Simulation summary

When Se substituting for Mo (site 2 of 2) in beta′-MoO3 (P21/c) (1 in 8) is calculated with LDA (remark: doubtful: it includes the strain energy of another functional's geometry), the substitutional energy is 9.54 eV.
When Lu replacing Y (6-fold site) in Y3CuO6 (yttrium copper oxide) (No. 2) (1 out of 9) is calculated with MACE-MPA-0 (machine-learned potential), the substitutional energy is -0.33 eV.
When Bi replacing Se in BeAg2GeSe4 (No. 82) (1 out of 16) is calculated with r²SCAN, the substitutional energy is 2.10 eV.
We ran LDA on Re replacing Nb in A15 triniobium germanide (1 out of 24) (remark: doubtful: it includes the strain energy of another functional's geometry) and found that its substitutional energy is -0.14 eV.
When Sn replacing Al in PtNi3Al4 intermetallic (No. 139) (1 out of 16) is calculated with GGA-PBEsol, the substitutional energy is 1.59 eV.
When S replacing O (5-fold site) in gamma-Ba4Ta2O9 (No. 176) (1 out of 18) is calculated with r²SCAN, the substitutional energy is 2.92 eV.
We ran rev-vdW-DF2 on Sn replacing Bi (site 1 of 2) in rhombohedral barium bismuth oxide (No. 148) (1 out of 6) (remark: doubtful: it includes the strain energy of another functional's geometry) and found that its substitutional energy is -1.19 eV.
When Se replacing Zn in Zn2SiO4 (zinc orthosilicate) (No. 122) (1 out of 12) is calculated with GGA-PBEsol, the substitutional energy is 4.66 eV.
When Zn replacing Co in Co2FeAl intermetallic (No. 225) (1 out of 16) is calculated with r²SCAN, the substitutional energy is 0.98 eV.
We ran HSE06 on Cd substituting for Ag (3-fold site) in Ag4TeO4S (P213) (1 in 16) and found that its substitutional energy is -0.34 eV.
We ran rVV10 on S substituting for Te (site 2 of 7) in HfPd3Te7Se (P3m1) (1 in 21) and found that its substitutional energy is 0.06 eV.
When Zn replacing Al in A15 Mo3Al (No. 223) (1 out of 8) is calculated with LDA (remark: doubtful: it includes the strain energy of another functional's geometry), the substitutional energy is 0.92 eV.
We ran PET-OMAD-S (machine-learned potential) on Ga replacing Sn (next to 2 Ag, 6 Cu and 4 Ni) in Ni4AgCu4Sn3 intermetallic (No. 8) (1 out of 9) and found that its substitutional energy is -0.43 eV.
We ran r²SCAN on Ag replacing Ir in IrAl6Si2 (iridium aluminum silicide) (No. 157) (1 out of 6) and found that its substitutional energy is 3.41 eV.
We ran r2SCAN+SOC on Ga substituting for Zn in Sr4Zn2AlSi5 (P-6m2) (1 in 6) (remark: doubtful: it includes the strain energy of another functional's geometry) and found that its substitutional energy is -0.35 eV.
We ran r2SCAN+rVV10 on Cl substituting for Br (4-fold site) in TlSnBr3 (Cmcm) (1 in 18) and found that its substitutional energy is -0.31 eV.